Computed values

When Cu2GeS3 [Imm2] is calculated with r2SCAN meta-GGA, the maximum first-shell Cu–neighbour separation r_max is 2.301 angstrom.
When Cu4K4SeS3 [Imm2] is calculated with HSE06 hybrid DFT, the maximum first-shell Cu–neighbour separation r_max is 2.430 angstrom.
We ran r2SCAN meta-GGA on ZnCu2SiSe2Te2 [Fmm2] ([001] axis strained uniaxially by -1%) and found that its maximum first-shell Cu–neighbour separation r_max is 2.541 angstrom and its average lateral strain is 0.376 %.
When CuCrO2 [Cmcm] (-3% uniaxial strain along [100]) is calculated with GGA-PBEsol, the maximum first-shell Cu–neighbour separation r_max is 1.838 angstrom and the average lateral strain is 0.638 %.
We ran GGA-PBEsol on AgCuSrGeS3Se [P1] (P = 8 GPa) and found that its maximum first-shell Cu–neighbour separation r_max is 2.364 angstrom and its relative volume change is -11.60 %.
When CuBaAs2 [Cmcm] is calculated with r2SCAN meta-GGA, the maximum first-shell Cu–neighbour separation r_max is 2.588 angstrom.
We ran r2SCAN meta-GGA on CuBa2O3 [Immm] and found that its maximum first-shell Cu–neighbour separation r_max is 2.059 angstrom.
We ran r2SCAN meta-GGA on Cu4BaAs2 [Cmmm] (P = 10 GPa) and found that its maximum first-shell Cu–neighbour separation r_max is 2.822 angstrom and its relative volume change is -10.64 %.